## zero-bias MIM junction of FE Hf0.5Zr0.5O2(001) (Pca2_1) with W(110) on both sides, 8 cation planes thick, ordered alloy, bcc W strained to fit the film, abrupt single-domain model, polarization counted from cubic fluorite, polarized from bottom to top, with one added H atom between cation planes 4 and 5 from the bottom, one per 79 Å², neutral cell, planes counted from the interface that the polarization points away from
r²SCAN+rVV10 results
remark: not checked against measurements
layer-averaged cation Bader charge (cation layer 7): 2.66 e
layer-averaged cation Bader charge (cation layer 8): 2.26 e